Simulation summary

When the (010) Nb2VSn surface (Ama2) (film thickness 3.7 Å) is calculated with DFT (r2SCAN), the density of states within about 0.2 eV of the Fermi level is 0.959 states/eV per atom.

When Ta2V2CN3 (Fmm2) is calculated with DFT-PBE, the computed band gap is 0.00 eV.

We ran PBE+D3(BJ) on a sheet of HfSSe (P-3m1) (2 layers) and found that its mean distance to the nearest neighbour is 2.585 Å, its height between the outermost atoms is 8.959 Å and its mean spacing of the layers is 5.844 Å.

When the (100) GaAl4As5 surface (Imm2) (film thickness 4.0 Å) is calculated with DFT-PBEsol, the electron affinity is 3.75 eV.

We ran DFT (LDA) on the (001) rutile osmium dioxide surface (film thickness 6.4 Å) and found that its work function is 4.47 eV.

We ran DFT-PBEsol on Li2ScInO4 (I-4m2) and found that its lattice constant a is 4.244 Å and its lattice constant c is 9.300 Å.

We ran PBE+D3(BJ) on a 2D slab of SnMoS4 (Cm) (thickness 1 layer) and found that its mean distance to the nearest neighbour is 2.452 Å, its height between the outermost atoms is 3.137 Å, its lattice constant a is 3.297 Å and its lattice constant b is 6.244 Å.

We ran DFT-PBEsol on the (110) V5S4 surface (I4/m) (film thickness 18.8 Å) and found that its density of states within about 0.2 eV of the Fermi level is 0.788 states/eV per atom.

When the (10-11) RhCo surface (R-3m) (film thickness 9.0 Å) is calculated with DFT (r2SCAN) (remark: doubtful: it includes the strain energy of another functional's geometry), the surface energy is 2.24 J/m².

We ran DFT-PBEsol on the (11-20) face of nickel trialuminide (NiAl3) (R-3m) (film thickness 8.5 Å) and found that its computed band gap is 0.00 eV. In experiments on bulk NiAl3 (Pnma), the band gap is 0 eV (metallic, no gap).

We ran DFT (r2SCAN) on Cd3MgS2Se2 (Cmm2) and found that its lattice constant a is 8.418 Å, its lattice constant b is 8.438 Å and its lattice constant c is 5.955 Å.

We ran PET-OMat-S (machine-learned potential) on a neutral As vacancy defect in InAlAsP (Pmm2) (32-site supercell, all Δμ = 0 relative to the elemental phases) and found that its defect formation energy is 2.52 eV.